Simulation summary

| formula | space group | system | functional | strain normal to the (001) plane [%] |
|---|---|---|---|---|
| ordered Hf0.5Zr1.5Au3In3 | No. 121 | biaxially strained by -0.8% in the (001) plane | GGA-PBE | 0.935 |
| MnFeCo3Ni3 | No. 115 | biaxially strained by -2% in the (001) plane | r²SCAN | 2.181 |